First-principles data

Ni(CO)3 + H2O → NiH(OH)(CO)3 (gas phase, oxidative addition)
functional: ωB97M-V//ωB97X-D3(BJ)
remark: this method missed its lab check on transition metals' reaction enthalpies
ΔH_rxn at 298 K: 128.0 kJ mol⁻¹
Δ_rG(100 °C, 1 bar): 175.0 kJ mol⁻¹
Δ_rG(200 °C, 1 bar): 188.0 kJ mol⁻¹
Δ_rG(300 °C, 1 bar): 200.8 kJ mol⁻¹
Δ_rG(400 °C, 1 bar): 213.5 kJ mol⁻¹

the gas-phase insertion WH2Cp2 + SiH2 → WH(SiH3)Cp2
functional: PW6B95-D3(BJ)//ωB97X-D3(BJ)
remark: the same calculation in ωB97M-V missed its lab check on transition metals' reaction enthalpies
ΔH_rxn at 298 K: -270.2 kJ mol⁻¹

the gas-phase protolysis SiCl(CH3)3 + HCOOH → SiCl(CH3)2(OCHO) + CH4
functional: r²SCAN-D4//ωB97X-D3(BJ)
ΔH_rxn at 298 K: -99.5 kJ mol⁻¹

the gas-phase reaction Rh(Me-amd)(cod) + NH3 → Rh(NH2)(cod) + HMe-amd, Me-amd: N,N'-dimethylacetamidinato, cod: 1,5-cyclooctadiene
functional: r²SCAN-D4//PBE0-D3(BJ)
remark: not checked against measurements
enthalpy of reaction at 298 K: 135.4 kJ mol⁻¹

gas-phase reaction RuF4 → RuF3 + F
functional: r²SCAN-D4//PBE0-D3(BJ)
remark: not checked against measurements
enthalpy of reaction at 298 K: 388.5 kJ mol⁻¹

gas-phase reaction WF6 + SiH3OH → W(OSiH3)F5 + HF, second reactant: a molecular model of a lone silanol, in its smallest model; surface modeled: silica
functional: r²SCAN-D4//ωB97X-D3(BJ)
remark: not checked against measurements
ΔH_rxn at 298 K: -8.0 kJ mol⁻¹

gas-phase reaction Al(OEt)3 + HF → AlF(OEt)2 + EtOH
functional: ωB97M-V//PBE0-D3(BJ)
remark: not checked against measurements
enthalpy of reaction at 298 K: -45.0 kJ mol⁻¹
Gibbs free energy of reaction at 298 K and 1 bar: -57 kJ mol⁻¹
Gibbs free energy of reaction at 500 K and 1 bar: -67 kJ mol⁻¹
Gibbs free energy of reaction at 700 K and 1 bar: -77 kJ mol⁻¹

gas-phase reaction AlEt2Cl + NH3 → AlEt2(NH2) + HCl
functional: PBE0-D3(BJ)
remark: not checked against measurements
enthalpy of reaction at 298 K: 76.5 kJ mol⁻¹
ΔS_rxn at 298 K and 1 bar: -12 J/(mol K)

gas-phase reaction TaF5 + NH3 → TaF4(NH2) + HF
functional: r²SCAN-D4//PBE0-D3(BJ)
remark: not checked against measurements
enthalpy of reaction at 298 K: 60.9 kJ mol⁻¹

gas-phase ligand exchange between MoCl5 and AlH3 to form MoHCl4 and AlH2Cl
functional: CCSD(T)//ωB97X-D3(BJ)
remark: not checked against measurements
ΔH_rxn at 298 K: -108.4 kJ mol⁻¹

gas-phase reaction Ta(NEt)(OiPr)3 → Ta(NEt)(OH)(OiPr)2 + propene
functional: PBE0-D3(BJ)
remark: not checked against measurements
enthalpy of reaction at 298 K: 81.5 kJ mol⁻¹
ΔS_rxn at 298 K and 1 bar: 187 J/(mol K)

gas-phase reaction Al(CH3)I2 → AlI2 + CH3
functional: RPBE//PBE0-D3(BJ)
remark: not checked against measurements
enthalpy of reaction at 298 K: 289.0 kJ mol⁻¹

gas-phase abstraction Ru(cymene)(tmm) + CH3 → Ru(cyclo[C(C(CH3)2)CHCHC(CH3)CHCH])(tmm) + CH4, cymene: p-cymene, tmm: trimethylenemethane
functional: r²SCAN-D4//ωB97X-D3(BJ)
remark: the same calculation in ωB97M-V missed its lab check on transition metals' reaction enthalpies
ΔH_rxn at 298 K: -81.7 kJ mol⁻¹

gas-phase reaction Si(NMe2)3(NEtMe) → Si(NHMe)(NMe2)3 + C2H4
functional: CCSD(T)//PBE0-D3(BJ)
remark: not checked against measurements
enthalpy of reaction at 298 K: 78.5 kJ mol⁻¹

the gas-phase reaction MoO2Cl2 + C6H5OH → MoO2(OC6H5)Cl + HCl, second reactant: a molecular model of a phenolic hydroxyl; surface modeled: an oxidised carbon mask, or a resist
functional: ωB97M-V//ωB97X-D3(BJ)
remark: not checked against measurements
ΔH_rxn at 298 K: 11.3 kJ mol⁻¹
Δ_rG(100 °C, 1 bar): 19.5 kJ mol⁻¹
Δ_rG(200 °C, 1 bar): 22.6 kJ mol⁻¹
Δ_rG(300 °C, 1 bar): 25.7 kJ mol⁻¹
Δ_rG(400 °C, 1 bar): 29.0 kJ mol⁻¹

the gas-phase reaction MoOCl3 → MoOCl2 + Cl
functional: ωB97M-V//PBE0-D3(BJ)
enthalpy of reaction at 298 K: 314.5 kJ mol⁻¹

gas-phase reaction Al(acac)I2 → Al(CH3C(O)CHC(CH2)O)I2 + H, acac: acetylacetonate
functional: ωB97M(2)//PBE0-D3(BJ)
remark: not checked against measurements
enthalpy of reaction at 298 K: 396.6 kJ mol⁻¹

gas-phase abstraction reaction of H atoms with SiH2Cl2 to give SiH2Cl and HCl
functional: CCSD(T)//ωB97X-D3(BJ)
ΔH_rxn at 298 K: 30.2 kJ mol⁻¹

the gas-phase reaction SbH2(OiPr) → SbH + iPrOH
functional: ωB97M(2)//PBE0-D3(BJ)
remark: not checked against measurements
enthalpy of reaction at 298 K: 99.9 kJ mol⁻¹

gas-phase reaction CH3CH(CH3)NCHCHNC(CH2)CH3 → CH3CHNCHCHNC(CH2)CH3 + CH3
functional: ωB97M(2)//PBE0-D3(BJ)
enthalpy of reaction at 298 K: 306.4 kJ mol⁻¹

gas-phase abstraction Ru(EtCp)2 + CH3 → Ru(cyclo[C(CH2CH2)CHCHCHCH])(EtCp) + CH4
functional: PBE0-D3(BJ)//ωB97X-D3(BJ)
remark: the same calculation in ωB97M-V missed its lab check on transition metals' reaction enthalpies
ΔH_rxn at 298 K: -19.1 kJ mol⁻¹

gas-phase ligand exchange Al(CH3CH(CH3)O)(CH3)2 + AlCl3 → Al(CH3CH(CH3)O)(CH3)Cl + Al(CH3)Cl2
functional: PW6B95-D3(BJ)//ωB97X-D3(BJ)
remark: not checked against measurements
ΔH_rxn at 298 K: -31.0 kJ mol⁻¹

gas-phase reaction HfCp(OtBu)3 → HfCp(OH)(OtBu)2 + Me2C=CH2
functional: ωB97M(2)//PBE0-D3(BJ)
remark: not checked against measurements
enthalpy of reaction at 298 K: 79.0 kJ mol⁻¹

the gas-phase reaction TaMe5 + HF → TaMe4F + CH4
functional: ωB97M(2)//PBE0-D3(BJ)
enthalpy of reaction at 298 K: -211.0 kJ mol⁻¹

gas-phase reaction Ag(Me-amd) + H2O → Ag(OH) + HMe-amd, Me-amd: N,N'-dimethylacetamidinato
functional: CCSD(T)//PBE0-D3(BJ)
remark: not checked against measurements
enthalpy of reaction at 298 K: 57.2 kJ mol⁻¹

reaction Nb(CH3)3Cl2(g) + Si2H6(g) → Nb(SiH3)(CH3)3Cl(g) + SiH3Cl(g)
functional: r²SCAN-D4//ωB97X-D3(BJ)
remark: not checked against measurements
ΔH_rxn at 298 K: 80.8 kJ mol⁻¹

gas-phase reaction SiH3Ph → SiH2 + C6H6
functional: ωB97M-V//PBE0-D3(BJ)
remark: not checked against measurements
enthalpy of reaction at 298 K: 219.4 kJ mol⁻¹
Gibbs free energy of reaction at 298 K and 1 bar: 178 kJ mol⁻¹
Gibbs free energy of reaction at 500 K and 1 bar: 149 kJ mol⁻¹
Gibbs free energy of reaction at 700 K and 1 bar: 120 kJ mol⁻¹

gas-phase reaction Ga(CH3)3 + HCl → Ga(CH3)2Cl + CH4
functional: ωB97M-V//ωB97X-D3(BJ)
ΔH_rxn at 298 K: -151.1 kJ mol⁻¹
Δ_rG(100 °C, 1 bar): -148.9 kJ mol⁻¹
Δ_rG(200 °C, 1 bar): -148.4 kJ mol⁻¹
Δ_rG(300 °C, 1 bar): -147.7 kJ mol⁻¹
Δ_rG(400 °C, 1 bar): -146.8 kJ mol⁻¹

the gas-phase reaction Co(CO)3(NO) → Co(CO)2(NO) + CO
functional: optB88-vdW//PBE0-D3(BJ)
remark: the same calculation in ωB97M-V missed its lab check
enthalpy of reaction at 298 K: 164.8 kJ mol⁻¹

gas-phase reaction Ni(iPr-dad)2 → Ni(iPr-dad) + iPr-dad, iPr-dad: 1,4-diisopropyl-1,4-diazabutadiene
functional: ωB97M-V//PBE0-D3(BJ)
remark: not checked against measurements; spin-contaminated; a ground state's spin is unsure
enthalpy of reaction at 298 K: 241.4 kJ mol⁻¹

gas-phase reaction IrF6 + H2 → IrHF5 + HF
functional: CCSD(T)//PBE0-D3(BJ)
remark: not checked against measurements
enthalpy of reaction at 298 K: -29.6 kJ mol⁻¹

gas-phase reaction Al(CH3O)(CH3)2 → Al(CH3O) + C2H6
functional: optB88-vdW//PBE0-D3(BJ)
remark: not checked against measurements
enthalpy of reaction at 298 K: 93.8 kJ mol⁻¹